Simulation summary

crystal	symmetry	functional	L*	CIE 1976 a* coordinate	b*	chroma in the CIE L*a*b* colour space
ThTl3	Pm-3m, No. 221	r²SCAN	86	-3	12	12